Simulation summary

Crystal & System & Functional & Remark & Basal-plane high-frequency permittivity ε$_{∞}$,11, 3 ∥ c & Optical dielectric constant along the c-axis \\
\hline
wurtzite-structure ZnO containing 16.7 at.% lithium and 16.7 at.% boron relative to total cations & 0 GPa, Zn$_{32}$Li$_{8}$B$_{8}$O$_{48}$ quasirandom supercell, single configuration & HSE06 & the same calculation in r2SCAN+rVV10 missed its lab check & 3.30 & 3.37 \\
wurtzite-structure GaN containing 8.33 at.% lithium and 16.7 at.% silicon relative to total cations & 0 GPa, Ga$_{36}$Si$_{8}$Li$_{4}$N$_{48}$ quasirandom supercell, single configuration & PBEsol & the same calculation in r2SCAN+rVV10 missed its lab check & 5.56 & 5.72 \\
wurtzite-structure GaN containing 4.17 at.% lithium and 8.33 at.% titanium relative to total cations & 0 GPa, Ga$_{42}$Ti$_{4}$Li$_{2}$N$_{48}$ quasirandom supercell, single configuration & r2SCAN & the same calculation in r2SCAN+rVV10 missed its lab check & 5.65 & 5.83 \\
lutetium-doped wurtzite AlN (8.33% of cation sites) & (0001) film, -2% biaxial strain, one Al$_{44}$Lu$_{4}$N$_{48}$ SQS & r²SCAN+rVV10 & this method missed its lab check & 4.39 & 4.60 \\
wurtzite-structure GaN containing 12.5 at.% lithium and 12.5 at.% niobium relative to total cations & 0 GPa, Ga$_{36}$Li$_{6}$Nb$_{6}$N$_{48}$ quasirandom supercell, single configuration & r2SCAN & the same calculation in r2SCAN+rVV10 missed its lab check; the gap is narrow, which makes responses unsure & 6.28 & 6.72 \\
wurtzite-type ZnO & under no external stress & PBEsol & the same calculation in r2SCAN+rVV10 missed its lab check & 5.27 & 5.32 \\
scandium-doped wurtzite AlN (16.7% of cation sites) & (0001) film, +2% biaxial strain, one Al$_{40}$Sc$_{8}$N$_{48}$ SQS & r²SCAN+rVV10 & this method missed its lab check & 4.64 & 4.85 \\
wurtzite-structure AlN containing 25 at.% magnesium and 12.5 at.% tantalum relative to total cations & (0001) film, +3% biaxial strain, one Al$_{30}$Mg$_{12}$Ta$_{6}$N$_{48}$ SQS & PBEsol & the same calculation in r2SCAN+rVV10 missed its lab check & 5.28 & 5.80 \\
wurtzite Al0.75Sc0.25N with Zn on 4.17% of the cation sites and Hf on 4.17% of the cation sites & stress-free, one quasi-random Al32Sc12Hf2Zn2N48 cell & LDA & the same calculation in r2SCAN+rVV10 missed its lab check & 5.38 & 5.68 \\
wurtzite ZnO doped with La (4.17% of cation sites), charge-compensated by cation vacancies (2.08% of cation sites) & 0 GPa, Zn$_{45}$La$_{2}$O$_{48}$ quasirandom supercell, single configuration & LDA & the same calculation in r2SCAN+rVV10 missed its lab check & 4.84 & 4.94 \\
wurtzite AlN with Ca on 12.5% of the cation sites and Sn on 12.5% of the cation sites & stress-free, one quasi-random Al36Ca6Sn6N48 cell & PBEsol & the same calculation in r2SCAN+rVV10 missed its lab check & 5.22 & 5.47 \\
yttrium-doped wurtzite Al$_{0.67}$Sc$_{0.33}$N (8.33% of cation sites) & (0001) film, -3% biaxial strain, one Al$_{28}$Sc$_{16}$Y$_{4}$N$_{48}$ SQS & PBEsol & the same calculation in r2SCAN+rVV10 missed its lab check & 5.69 & 5.85 \\
lutetium-doped wurtzite Ga$_{0.75}$Sc$_{0.25}$N (8.33% of cation sites) & 0 GPa, Ga$_{32}$Sc$_{12}$Lu$_{4}$N$_{48}$ quasirandom supercell, single configuration & r²SCAN+rVV10 & this method missed its lab check & 5.78 & 5.93 \\
wurtzite ZnO with Li on 25% of the cation sites and Sc on 25% of the cation sites & stress-free, one quasi-random Zn24Li12Sc12O48 cell & r2SCAN & the same calculation in r2SCAN+rVV10 missed its lab check & 3.75 & 3.83 \\
wurtzite-type AlN & (0001) growth plane, 0% biaxial strain & r²SCAN+rVV10 & this method missed its lab check & 4.19 & 4.38 \\
boron-doped wurtzite Al$_{0.67}$Sc$_{0.33}$N (8.33% of cation sites) & (0001) film, +1% biaxial strain, one Al$_{28}$Sc$_{16}$B$_{4}$N$_{48}$ SQS & r2SCAN & the same calculation in r2SCAN+rVV10 missed its lab check & 5.11 & 5.36 \\
wurtzite Al$_{0.75}$Sc$_{0.25}$N doped with Ti (18.8% of cation sites), charge-compensated by cation vacancies (6.25% of cation sites) & 0 GPa, Al$_{24}$Sc$_{12}$Ti$_{9}$N$_{48}$ quasirandom supercell, single configuration & r2SCAN & the same calculation in r2SCAN+rVV10 missed its lab check & 5.69 & 6.07 \\
wurtzite AlN with P on 2.08% of the anion sites & stress-free, Al48PN47 cell & r2SCAN & the same calculation in r2SCAN+rVV10 missed its lab check & 4.28 & 4.48 \\
manganese-doped wurtzite ZnO (8.33% of cation sites) & 0 GPa, Zn$_{44}$Mn$_{4}$O$_{48}$ quasirandom supercell, single configuration & HSE06 & the same calculation in r2SCAN+rVV10 missed its lab check & 3.75 & 3.81 \\
wurtzite GaN with Mg on 4.17% of the cation sites and Ta on 2.08% of the cation sites & stress-free, one quasi-random Ga45Mg2TaN48 cell & PBEsol & the same calculation in r2SCAN+rVV10 missed its lab check & 5.90 & 6.11 \\
lutetium-doped wurtzite AlN (8.33% of cation sites) & 0 GPa, Al$_{44}$Lu$_{4}$N$_{48}$ quasirandom supercell, single configuration & PBEsol & the same calculation in r2SCAN+rVV10 missed its lab check & 4.80 & 5.03 \\
wurtzite GaN doped with Hf (12.5% of cation sites), charge-compensated by cation vacancies (4.17% of cation sites) & 0 GPa, Ga$_{40}$Hf$_{6}$N$_{48}$ quasirandom supercell, single configuration & r2SCAN & the same calculation in r2SCAN+rVV10 missed its lab check & 5.57 & 5.74 \\
wurtzite-structure AlN containing 4.17 at.% indium and 4.17 at.% gadolinium relative to total cations & 0 GPa, Al$_{44}$In$_{2}$Gd$_{2}$N$_{48}$ quasirandom supercell, single configuration & HSE06 & the same calculation in r2SCAN+rVV10 missed its lab check & 4.36 & 4.52 \\
yttrium-doped wurtzite AlN (50% of cation sites) & 0 GPa, Al$_{24}$Y$_{24}$N$_{48}$ quasirandom supercell, single configuration & PBEsol & the same calculation in r2SCAN+rVV10 missed its lab check & 6.03 & 6.20 \\
magnesium-doped wurtzite ZnO (16.7% of cation sites) & 0 GPa, Zn$_{40}$Mg$_{8}$O$_{48}$ quasirandom supercell, single configuration & HSE06 & the same calculation in r2SCAN+rVV10 missed its lab check & 3.52 & 3.57 \\
wurtzite Al$_{0.75}$Sc$_{0.25}$N doped with Ti (12.5% of cation sites), charge-compensated by cation vacancies (4.17% of cation sites) & 0 GPa, Al$_{28}$Sc$_{12}$Ti$_{6}$N$_{48}$ quasirandom supercell, single configuration & PBEsol & the same calculation in r2SCAN+rVV10 missed its lab check & 5.92 & 6.47 \\
lanthanum-doped wurtzite AlN, 25% of cation sites, column-ordered along the c direction & Al$_{36}$La$_{12}$N$_{48}$ supercell, cell shape and volume relaxed to zero stress & LDA & the same calculation in r2SCAN+rVV10 missed its lab check & 6.17 & 5.91 \\
wurtzite-structure AlN containing 8.33 at.% magnesium and 8.33 at.% silicon relative to total cations & (0001) film, +1% biaxial strain, one Al$_{40}$Mg$_{4}$Si$_{4}$N$_{48}$ SQS & r²SCAN+rVV10 & this method missed its lab check & 4.25 & 4.42 \\
boron-doped wurtzite Al$_{0.67}$Sc$_{0.33}$N (16.7% of cation sites) & (0001) film, 0% biaxial strain, one Al$_{24}$Sc$_{16}$B$_{8}$N$_{48}$ SQS & PBEsol & the same calculation in r2SCAN+rVV10 missed its lab check & 5.81 & 5.97 \\
wurtzite AlN with Zr on 6.25% of the cation sites and compensating vacancies on 2.08% of the cation sites & (0001) film at +2% biaxial strain, one quasi-random Al44Zr3N48 cell & r²SCAN+rVV10 & this method missed its lab check & 4.50 & 4.70 \\
wurtzite ZnO doped with Sc (4.17% of cation sites), charge-compensated by cation vacancies (2.08% of cation sites) & 0 GPa, Zn$_{45}$Sc$_{2}$O$_{48}$ quasirandom supercell, single configuration & LDA & the same calculation in r2SCAN+rVV10 missed its lab check & 4.81 & 4.87 \\
wurtzite AlN with Y on 8.33% of the cation sites & (0001) film at +2% biaxial strain, one quasi-random Al44Y4N48 cell & r2SCAN & the same calculation in r2SCAN+rVV10 missed its lab check & 4.49 & 4.63 \\